Simulation summary

Within r2SCAN meta-GGA, rhombohedral Zr₁₆Al₃Ca₂N₂₁ (#160) is found to have a least plasma energy over polarisations of 0.04 eV, a ratio of the second-greatest to the greatest of the three principal plasma energies of 1, a share of sunlight that a flat surface absorbs of 20 %, a transmittance of daylight through a film 10 nm thick of 81 %, a plasmonic quality −ε1/ε2 at 800 nm of 11.27 and a reflectance at 800 nm of 96 %.

Within r2SCAN meta-GGA, LiZrSe2 (Fd-3m) is found to have a least plasma energy over polarisations of 3.26 eV, a ratio of the second-greatest to the greatest of the three principal plasma energies of 1, a share of sunlight that a flat surface absorbs of 64 %, a transmittance of daylight through a film 200 nm thick of 25 %, a plasmonic quality −ε1/ε2 at 555 nm of 0.00 and a reflectance at 555 nm of 20 %.

Within r2SCAN meta-GGA, tetragonal Ba₁₃O₁₂ (#87) is found to have a least plasma energy over polarisations of 1.58 eV, a ratio of the second-greatest to the greatest of the three principal plasma energies of 0.58, a share of sunlight that a flat surface absorbs of 82 %, a plasmonic quality −ε1/ε2 at 1550 nm of 2.85, a reflectance at 1550 nm of 47 % and a contrast of the reflectance between polarisations at 1550 nm of 63 points.

Within r2SCAN meta-GGA, cubic NbSrO₃ is found to have a least plasma energy over polarisations of 4.81 eV, a ratio of the second-greatest to the greatest of the three principal plasma energies of 1, a share of sunlight that a flat surface absorbs of 34 %, a transmittance of daylight through a film 10 nm thick of 97 %, a plasmonic quality −ε1/ε2 at 633 nm of 5.25 and a reflectance at 633 nm of 83 %.

rhombohedral MoLiO₃ (#161) was studied in r2SCAN meta-GGA, where its least plasma energy over polarisations equals 4.39 eV, its ratio of the second-greatest to the greatest of the three principal plasma energies equals 0.88, its share of sunlight that a flat surface absorbs equals 49 %, its transmittance of daylight through a film 10 nm thick equals 93 %, its plasmonic quality −ε1/ε2 at 633 nm equals 0.70 and its reflectance at 633 nm equals 34 %.

tetragonal BiSr₂BaF₄ (#99) was studied in r2SCAN meta-GGA, where its least plasma energy over polarisations equals 0.03 eV, its ratio of the second-greatest to the greatest of the three principal plasma energies equals 1, its share of sunlight that a flat surface absorbs equals 53 %, its transmittance of daylight through a film 10 nm thick equals 98 %, its plasmonic quality −ε1/ε2 at 633 nm equals 0.00 and its reflectance at 633 nm equals 53 %.

Within r²SCAN+rVV10, tetragonal InBi₂O₆ (#136) is found to have a least plasma energy over polarisations of 2.18 eV, a ratio of the second-greatest to the greatest of the three principal plasma energies of 1, a share of sunlight that a flat surface absorbs of 77 %, a transmittance of daylight through a film 200 nm thick of 39 %, a plasmonic quality −ε1/ε2 at 555 nm of 0.00 and a reflectance at 555 nm of 15 %.

Tm5Mg2S8 (Immm) was studied in r2SCAN meta-GGA, where its least plasma energy over polarisations equals 4.00 eV, its ratio of the second-greatest to the greatest of the three principal plasma energies equals 1, its share of sunlight that a flat surface absorbs equals 55 %, its transmittance of daylight through a film 200 nm thick equals 9 %, its plasmonic quality −ε1/ε2 at 555 nm equals 0.00 and its reflectance at 555 nm equals 7 %.